{"formula": "CoNi2InSb", "sg": "P-6m2", "xc": "GAM", "remark": "doubtful: it includes the strain energy of another functional's geometry", "enthalpy of formation [eV/atom]": 0.0}
{"formula": "orthorhombic RhPt2Ga2", "sg": "Cmmm", "xc": "PET-OMat-S (machine-learned potential)", "enthalpy of formation [eV/atom]": -0.5}
{"formula": "monoclinic ordered Si0.5Ge0.5S2", "sg": "P21", "xc": "MS-PBEl", "average electron effective mass [m_e]": 1.20}
{"formula": "rhombohedral CsPbAs", "sg": "R3m", "xc": "HSE06", "cell volume per atom [A^3/atom]": 38}